First-principles data

crystal & symmetry & case & functional & conduction band minimum below the vacuum level [eV] \\
\hline
CuTi$_{2}$O$_{2}$(PO$_{4}$)$_{2}$ & P2$_{1}$/c, no. 14 & (1 0 0) surface plane, terminated by half a plane of Cu, with O beneath, from the bulk band edges & r2SCAN & 5.82 \\
C7H14AgF3O3S4Si & P21 & (10-1) surface, ending in F over 2 H (out of H4F), half a plane of H2C4O2, O, H2F (out of H4F), SF, S, C and 2 H, from the bulk band edges & HSE06 & 1.62 \\